DFT results

Task: estimate the DFT-HSE06 result for Na2Ni2CoO6 in C2/m.
Answer: calculated bandgap 2.30 eV

Task: estimate the r2SCAN+rVV10 result for NaYAt4 in P2/m.
Answer: hole DOS mass mdh 2.9 m_0, effective DOS Nv (T = 300 K) 1.2e+20 per cm³ and energy separation between the two highest valence bands 0.01 eV

Q: What does r2SCAN+rVV10 give for C18H22N4O8 in P-1?
A: The me* is 4.60 m_0.

Task: estimate the DFT-r2SCAN result for VFe4Au in F-43m.
Answer: electric field gradient (EFG) Vzz at vanadium nuclei 0.00 ×10²¹ V/m², electric field gradient (EFG) Vzz at iron nuclei -9.57 ×10²¹ V/m², iron electric field gradient (EFG) asymmetry parameter 0.00 and electric field gradient (EFG) Vzz at gold nuclei 0.00 ×10²¹ V/m²